Calculated properties

Within DFT-r2SCAN, F_S (next to 3 Cr) in monoclinic Cr1 Cu1 S3 Sr1 [P21/m, #11] (16.7% F) is found to have a net spin moment of the cell of 7 μB and a largest spin moment on one atom of 3.333 μB.
The (100) surface of KCO2H [Cmcm] (11.7 Å film) was studied in SCAN, where its ionization energy equals 7.17 eV.
Sc5Al3N8 [Pmmm] was studied in DFT-PBEsol, where its formation energy equals -1.73 eV/atom.
The (110) facet of monoclinic Ge4 Pd2 Sr3 [C2/m, #12] (7.8 Å film) was studied in DFT-PBEsol, where its work function equals 3.46 eV.